Calculated properties

- e + BH2(NH2) → NH2 + BH2+ + 2e (dissociative ionization, gas phase): PBE0-D3(BJ)//ωB97X-D3(BJ) (remark: not checked against measurements) 0 K thermochemical threshold energy 14.38 eV
- electron-induced dipolar dissociation of gaseous LaCl3(C2H4) into Cl⁻ and LaCl2(C2H4)⁺: r2SCAN-D4//ωB97X-D3(BJ) (remark: not checked against measurements) 0 K thermochemical threshold energy 7.29 eV
- gas-phase dissociative ionization e⁻ + ScH(vinyl)2 → Sc(vinyl)2⁺ + H + 2 e⁻: PBE0-D3(BJ)//ωB97X-D3(BJ) (remark: not checked against measurements) 0 K thermochemical threshold energy 8.55 eV
- gas-phase dissociative electron attachment e⁻ + SeCl(OiPr) → Se(OiPr) + Cl⁻: B2GP-PLYP-D3(BJ)//ωB97X-D3(BJ) (remark: not checked against measurements) 0 K thermochemical threshold energy -0.96 eV
- gas-phase dissociative electron attachment e⁻ + GaEtCl2 → GaEtCl + Cl⁻: ωB97M-V//ωB97X-D3(BJ) (remark: not checked against measurements) 0 K thermochemical threshold energy 0.77 eV
- the gas-phase dissociative electron attachment e⁻ + InMe2(OiPr) → InMe2 + OiPr⁻: PBE0-D3(BJ)//ωB97X-D3(BJ) (remark: not checked against measurements) 0 K thermochemical threshold energy 1.64 eV
- the gas-phase ion-pair formation e⁻ + 1,3-C4H6 → CH2CHCCH2⁺ + H⁻ + e⁻, parent molecule: 1,3-butadiene: CCSD(T)//ωB97X-D3(BJ) (remark: not checked against measurements) 0 K thermochemical threshold energy 11.12 eV
- dissociative electron ionisation of an isolated WF4Cl molecule giving neutral WF3Cl, F⁺ and 2 outgoing electrons: r2SCAN-D4//ωB97X-D3(BJ) (remark: not checked against measurements; a ground state's spin is unsure) 0 K thermochemical threshold energy 22.56 eV